Calculated properties

[r²SCAN] Ag2SnS2Se [Cmc2_1]: formation energy = -0.3 eV per atom
[r²SCAN] VCo8 [I4/mmm], neutral vacancy on the cobalt sublattice (v_Co) (next to 11 Co and 1 V), 27-atom simulation cell, V-rich chemical potentials (remark: doubtful): formation energy = 1.8 eV
[TM] InTe [I4/mcm], Y substituting for In (4-fold site), 1 in 16: calculated gap between filled and empty levels = 0.000 eV
[r²SCAN] MnPt5P [P4/mmm], neutral nitrogen interstitial (N_i), 28-atom simulation cell, with respect to the elemental phases: formation energy = 2.8 eV